gas-phase reaction TiCl4(PH3) → TiCl4 + PH3 by PBE0-D3(BJ) => d(Ti-P) to the leaving ligand in the reactant 2.692 Å, total Wiberg-Mayer bond index to the leaving ligand 0.37, relaxed force constant (1/compliance constant) of the scissile bond 44 N/m, Bader fragment charge of the leaving ligand before dissociation 0.12 e, electronic bond dissociation energy without fragment relaxation 67 kJ mol⁻¹
gas-phase reaction TiF4(PH3) → TiF4 + PH3 by PBE0-D3(BJ) => d(Ti-P) to the leaving ligand in the reactant 2.892 Å, total Wiberg-Mayer bond index to the leaving ligand 0.26, relaxed force constant (1/compliance constant) of the scissile bond 22 N/m, Bader fragment charge of the leaving ligand before dissociation 0.10 e, electronic bond dissociation energy without fragment relaxation 50 kJ mol⁻¹